First-principles data

r²SCAN+SOC gives Mg2B (space group P-3m1) a near-Fermi-level density of states (DOS, window half-width ≈ 0.4 eV) of 0.280 states/eV per atom.